Within the study of a defect (r2SCAN+rVV10, against HSE06's band edges, with one trapped carrier's self-interaction removed), As substituting for Se (AsSe) in Zn<sub>2</sub>TeSe in P-4m2, No. 115 is found to have a defect's formation energy in mid-gap, under the growth that favours it of 0.14 eV. Within r2SCAN+rVV10, the (1 1 0) facet of Cu<sub>3</sub>TaTe<sub>2</sub>S<sub>2</sub> in Cmm2, No. 35 is found to have a semilocal electron affinity of 3.15 eV and a semilocal ionisation energy of 4.46 eV. Within r2SCAN, PdSeO<sub>4</sub> (palladium(II) selenate) in C2/c, No. 15 is found to have a bulk modulus of 22 GPa. Within B3LYP, Mg<sub>31</sub>PdGe<sub>16</sub> in I-43m, No. 217 is found to have a calculated band gap of 0.00 eV. The (1 0 1) facet of BaBS<sub>3</sub> in P1, No. 1 was studied in r2SCAN+rVV10, where its surface energy equals 0.47 J/m². Within r2SCAN+rVV10, BiCuP<sub>2</sub>Te<sub>6</sub> in R-3, No. 148 is found to have a calculated band gap of 0.79 eV. The (120) surface of Nb3SnH in Ama2 was studied in r2SCAN, where its surface energy equals 1.93 J/m². NdAuIn in P-62m was studied in PBEsol, where its bulk modulus equals 89 GPa. Within r2SCAN, the (10-10) facet of NiAs-type RhBi (slab: large) is found to have an adsorption energy of H by r2SCAN of -0.53 eV, an adsorption energy of S by r2SCAN of -0.78 eV and an adsorption energy of H less that of S by r2SCAN of 0.25 eV. Within HSE06, InSbSe in Pm, No. 6 is found to have a calculated least direct gap of 1.73 eV and a calculated band gap with spin-orbit coupling of 1.15 eV. Within r2SCAN+rVV10, BiGa2S4 in P4/nnc is found to have a bulk modulus of 28 GPa. NaNbO3 in R3c was studied in r2SCAN, where its net magnetic moment equals 0.00 μB per atom. Within r2SCAN, PbGe<sub>2</sub>O<sub>6</sub> in P-31m, No. 162 is found to have a density of 7.67 g/cm³, an energy above competing phases of 5 meV/atom and a cohesive energy of 4.61 eV/atom. Within r2SCAN, Hf<sub>15</sub>HgC<sub>8</sub>N<sub>8</sub> in P1, No. 1 is found to have a formation energy of -1.34 eV per atom. Within r2SCAN+rVV10, Zn5SeS4 in R3m is found to have a formation energy of -0.94 eV per atom. Within r2SCAN, Sr<sub>2</sub>GeS<sub>4</sub> in Ama2, No. 40 is found to have a depth of the self-trapped hole's level of 1.20 eV and a hole self-trapping energy of 0.32 eV. Al2VO5 in Cmcm (element: O, u: V 3) was studied in r2SCAN+U with 3 eV on V, where its energy of a vacancy of O in a face equals 2.03 eV. Cu<sub>2</sub>MgSnSe<sub>4</sub> (copper magnesium tin selenide) in Pmn2<sub>1</sub>, No. 31 was studied in r2SCAN, where its bulk modulus equals 59 GPa. The (0 0 1) facet of CaRuO<sub>4</sub> in P-1, No. 2 was studied in r2SCAN, where its surface energy equals 0.48 J/m². Within r2SCAN, Y<sub>4</sub>C<sub>7</sub> in P2<sub>1</sub>/c, No. 14 is found to have an elongation of the equilibrium shape of 1.68, a flatness of the equilibrium shape of 1.13, a share of the equilibrium shape on its main form of face of 32 %, a mean surface energy of the equilibrium shape of 1.24 J/m², a formation energy of a 5 nm particle of -0.293 eV per atom and a sphericity of the equilibrium shape of 0.87. GdAuZn<sub>2</sub> in Cmcm, No. 63 was studied in PBEsol, where its largest atomic moment equals 6.98 μB, its magnetisation equals 1.14 T, its size of the spin polarisation at Fermi level equals 7 % and its lead of parallel spins over the best other order equals 6 meV per magnetic atom. Within r2SCAN+rVV10, Sb<sub>5</sub>Se<sub>8</sub> in F-43m, No. 216 is found to have a formation energy of -0.18 eV per atom. Within r2SCAN, Ca3Ga4O9 in Cmm2 is found to have a shear modulus of 44 GPa and a Young's modulus of 115 GPa. CoCu<sub>3</sub>Ga<sub>6</sub> in P3m1, No. 156 was studied in revTPSS, where its formation energy equals -0.19 eV per atom.